Computed values

monoclinic TiVO₄ (Cm) by PW91 (remark: doubtful: it includes the strain energy of another functional's geometry) => ΔE_mix vs. C2/m VO₂ and C2/m TiO₂ 20.38 meV per atom